| Formula | Space group | Functional | Formation enthalpy [eV/atom] | observed |
|---|---|---|---|---|
| tetragonal VTcO4 | I4_1md | r2SCAN+U | -2.12 | - |
| orthorhombic NaPbCl3 | Pnma | r2SCAN+rVV10 | -1.71 | - |
| rhombohedral CsYCoO4 | R-3 | r2SCAN+U | -2.12 | - |
| TaVGa | Cmcm | DFT (r2SCAN) | -0.28 | - |
| 6R-calcium digermanide | - | r2SCAN+rVV10 | -0.57 | - |
| tetragonal dicesium manganese tetrachloride | I4/mmm | r2SCAN+U | -2.05 | Cs2MnCl4 (phase not stated): formation enthalpy -333.8 kcal/mol (298 K, solution calorimetry) |
| scheelite lutetium vanadate | - | r2SCAN+U | -3.16 | - |
| orthorhombic LiFe2F5 | Fddd | r2SCAN+U | -2.61 | - |
| orthorhombic Sr2Mn2O5 | Pbam | DFT (PBE) | -2.27 | - |
| monoclinic PaO2F | P2_1/c | r2SCAN+rVV10 | -3.90 | - |
| cubic Ca2HgSn | Fm-3m | DFT (r2SCAN) | -0.73 | - |
| tetragonal CsPdSn4 | I4/mcm | DFT (r2SCAN) | -0.26 | - |
| rhombohedral LuHBr2 | R3m | r2SCAN+rVV10 | -1.67 | - |
| CaUF5 | P212121 | DFT (r2SCAN) | -4.02 | - |
| Ta2CSe2 | P3m1 | r2SCAN+rVV10 | -0.93 | - |
| Ba2ScOsO6 | Fm-3m | DFT (r2SCAN) | -2.80 | - |